Computed values

According to r2SCAN+rVV10, the reaction H2(g) + Cl* → H* + HCl(g) (exchange with a surface group; the molecule's H atom bonds to the surface group's Cl atom, and the rest of the molecule stays on the surface) at a surface Al atom on otherwise bare AlN(10-10) (next to an H-covered N atom, in-plane cell area 1.23 nm²) has a zero-point correction to the adsorption energy before reaction of 0.14 eV and a zero-point correction to the reaction energy (from the separated reactants to the separated products) of 0.05 eV.